Simulation summary

With transition-state theory on r2SCAN+rVV10, we obtain for the reaction C4H11O2Si* + H2O → C4H12O3Si + H* at a full inhibitor layer of butyltrihydroxysilane (bound by Si(nBu)(OH)3 + H* → SiC4H11O2* + H2O; 2.8 per nm²) on amorphous SiO2 with 4.1 OH per nm² (1.45 nm² cell, gas at 10 Pa) (remark: this method missed its lab check on layers' densities and losses; one patch of a glass that a learned potential made; the slab has a lower form) a log10 k$_{des}$ (k$_{des}$ in s⁻¹) for the gaseous product at 250 °C of 8.5 and a log10 of the reactive uptake coefficient at 250 °C of -13.5.